Calculated properties

Calculations on Ag2HgSiSeTe3 (space group Cm) with PBEsol (remark: without LO-TO splitting) yield a top optical phonon of 381 cm-1.
With LDA, we obtain for indium monobromide (space group Cmcm, No. 63) ((010) plane strained biaxially by -4.5%, remaining dimensions unchanged) (remark: without LO-TO splitting) a top optical phonon of 120 cm-1.